At the r²SCAN level, Zr on Al's site at the top of the slip by [001] on (110) in RuAl (Pm-3m) (remark: this method probably overstates the magnetism) shows a magnetic moment of Zr (on the site nearest the fault plane) of 0.02 μB and a magnetic moment of Zr (far from the fault) of 0.00 μB.